Calculated properties

r²SCAN predicts that YAgS2 (No. 62) has a ratio of bulk modulus to shear modulus of 2.38, a speed of sound (longitudinal) of 4.46 km s⁻¹, a transverse acoustic velocity of 2.32 km s⁻¹, an average speed of sound of 2.59 km s⁻¹, a Debye characteristic temperature of 272 K and a minimum phonon thermal conductivity of 0.63 W/(m·K).

r²SCAN predicts that dmitryivanovite (calcium monoaluminate) has a ratio of bulk modulus to shear modulus of 1.85, a speed of sound (longitudinal) of 7.19 km s⁻¹, a transverse acoustic velocity of 4.03 km s⁻¹, an average speed of sound of 4.48 km s⁻¹, a Debye characteristic temperature of 575 K and a minimum phonon thermal conductivity of 1.6 W/(m·K).

r²SCAN predicts that Sc3MnGa3Ge2 (P-62m) (remark: metallic, and in good metals electrons carry most of the heat) has a ratio of bulk modulus to shear modulus of 1.56, a speed of sound (longitudinal) of 5.50 km s⁻¹, a transverse acoustic velocity of 3.23 km s⁻¹, an average speed of sound of 3.58 km s⁻¹, a Debye characteristic temperature of 412 K and a minimum phonon thermal conductivity of 0.99 W/(m·K).

r²SCAN+rVV10 predicts that Sr2AgBiS4 (No. 10) has a ratio of bulk modulus to shear modulus of 2.25, a speed of sound (longitudinal) of 4.34 km s⁻¹, a transverse acoustic velocity of 2.29 km s⁻¹, an average speed of sound of 2.56 km s⁻¹, a Debye characteristic temperature of 262 K and a minimum phonon thermal conductivity of 0.59 W/(m·K).